Computed values

Ac3 Cl1 I2 O3 (P2₁/m, monoclinic), NM calculation by r²SCAN+rVV10 -> volume 25.8 Å³ per atom
C3 P1 Ti2 V2 (P6₃/mmc, hexagonal) by r²SCAN -> volume 10.6 Å³ per atom
Co2 O6 Sb1 Tl1 (P6₃/m, hexagonal), NM calculation by r²SCAN -> volume 14.7 Å³ per atom
half-Heusler ScPdSb by r²SCAN+rVV10 -> volume 21.0 Å³ per atom